Formula	Symmetry	System	experiment	Theory	Remark	Result
Mn2AlB2 MAB phase	-	(100) biaxial strain, ε = +1.2%	-	SevenNet-0 (machine-learned potential)	-	strain energy Es 1.479 meV/atom; direction-averaged in-plane stress σip (positive for tension) 2.084 GPa
Ba2HfSe4	P21/m	-	-	HSE06	-	shortest bond length from Ba to its first coordination sphere 3.281 Å; maximum distance from Ba to its first-shell neighbors 3.828 Å
Mo2VSe2Te4	P3m1	biaxially strained by +2% in the (0001) plane, cell otherwise fixed	-	revTPSS	-	net magnetization 0.12 μB/atom
Au2Ag2Sn	C2/c	-	-	r2SCAN+SOC	-	DOS within ~0.2 eV of EF 0.274 states/eV per atom
HgZn3S3Te	R3m	-	-	PET-OMat-S (machine-learned potential)	-	polycrystalline shear modulus in the Voigt-Reuss-Hill approximation 20.68 GPa; isotropic Young's modulus in the Voigt–Reuss–Hill (VRH) scheme 55.01 GPa; elastic constant C11 80.21 GPa; elastic constant C12 35.26 GPa; elastic constant C13 37.58 GPa; elastic constant C33 111.1 GPa
simple cubic Sn	-	-	Sn (β, I41/amd): bulk modulus = 58.2 GPa (293 K)	MACE-MPA-0 (machine-learned potential)	-	bulk modulus B 45 GPa
AgSnAs	C2	-	-	OFR2	-	DOS within ~0.2 eV of EF 0.191 states/eV per atom
ordered InSb0.5As0.5	P-6m2	-	-	AM05	doubtful: it includes the strain energy of another functional's geometry	formation energy 0.00 eV atom⁻¹
Na2ScInCl6	R3	+2.25% uniaxial strain along [1-100], other dimensions held	-	PBEsol	-	avg. NN distance rNN 2.607 Å; shortest bond length from Na to its first coordination sphere 2.728 Å; maximum distance from Na to its first-shell neighbors 3.030 Å
Re2MoTe6	C2/m	-	-	HSE06	-	DOS within ~0.2 eV of EF 0.438 states/eV per atom
stibnite Sb2S3	Pnma	sheared by +0.75% between the [001] and [010] axes	-	TM	-	hole effective mass mh* harmonically averaged over directions 0.800 mₑ
LiAgCrO4	I-4	-	-	HSE06	-	lattice constant a 5.087 Å; c lattice constant 8.120 Å; volumetric mass density 3.648 g/cc; avg. NN distance rNN 1.785 Å; shortest bond length from O to its first coordination sphere 1.636 Å; maximum distance from O to its first-shell neighbors 1.636 Å
Sn2Pb3Si3	Amm2	(001) biaxial strain, ε = +1.5%	-	r2SCAN	-	average volume per atom 31.7 A^3/atom
Zn2GeSiN4	I-42m	-	-	SCAN	-	electron band mass 0.26 mₑ
CsK2I3	P-3m1	-	-	r2SCAN	-	formation energy -1.84 eV atom⁻¹
W2Co3Cu	R-3m	lattice fixed to that of Nb2Co3Cu	-	HSE06	-	theoretical bandgap energy 0.00 eV
NiFe2TiO6	R3	-	-	HSE06	-	net magnetization 0.40 μB/atom
LaW2SiGeC	P4mm	lattice fixed to that of LaCr2SiGeC	-	HISS	-	theoretical bandgap energy 0.00 eV
RbIn2TiCl6	R3	-0.75% biaxial strain in the (0001) plane	-	r2SCAN	-	DOS within ~0.2 eV of EF 0.494 states/eV per atom; electron spin polarization in an energy window around EF 100 %; largest local magnetic moment (spin contribution) 0.821 μ_B
RuCo2NiAl4	P4/mmm	(100) biaxial strain, ε = -1.2%	-	SevenNet-0 (machine-learned potential)	-	strain energy Es 1.539 meV/atom; direction-averaged in-plane stress σip (positive for tension) -1.670 GPa
Rb2MnCl6	Fm-3m	spins up-up-down-down	-	HSE06+SOC	doubtful: the k-mesh, or the interpolation on it, may be too coarse	ΔE vs. the calculation with initially parallel spins -14.36 meV per Mn atom
Ta2Nb3Pd	Cmmm	-	-	PBEsol	-	Debye temperature derived from elastic moduli 305.1 K
Rb3K2LiP2	R-3m	-	-	HSE06	-	average volume per atom 32.4 A^3/atom
BaSrMn4O6	C2/m	-	-	PBEsol	-	volumetric mass density 5.350 g/cc; avg. NN distance rNN 2.120 Å; lattice constant a 15.99 Å; lattice parameter b 3.063 Å; c lattice constant 7.051 Å; interaxial angle β in the conventional cell 103.6 °
Mg2MnSe3	Imm2	spin spiral with a rotation angle of 120°	-	LDA	-	largest local magnetic moment (spin contribution) 4.036 μ_B; ΔE vs. the calculation with initially parallel spins -65.82 meV per Mn atom
antipolar orthorhombic HfO2	-	-	HfO2 (monoclinic, P21/c): band gap = 5.7 eV	HSE06	-	theoretical bandgap energy 5.94 eV
TiAuAg	I4mm	lattice fixed to that of ScAuAg	-	HSE06	-	DOS within ~0.2 eV of EF 0.348 states/eV per atom; electron spin polarization in an energy window around EF 10.23 %; largest local magnetic moment (spin contribution) 0.950 μ_B
quartz (SiO2)	P3221	-	refractive index = 1.544 (quartz, optical frequencies)	HLE17	-	strong-absorption onset (α = 10 μm⁻¹) 8.914 eV; reflectivity at 589 nm 3.642 %; real refractive index (589 nm) 1.472; imaginary part of the refractive index at 589 nm 0.000; real refractive index (193 nm) 1.574; imaginary part of the refractive index at 193 nm 0.000
PdPt2Sb2	R-3m	-	-	PBEsol	-	theoretical bandgap energy 0.00 eV
Nb5W4Co	P4/mmm	-	-	r2SCAN	-	average volume per atom 16.3 A^3/atom
Y3LuTe2SeS	Pm	-	-	HISS	-	theoretical bandgap energy 0.00 eV
ErAgIn	P-62m	-	-	PBEsol	-	average volume per atom 23.1 A^3/atom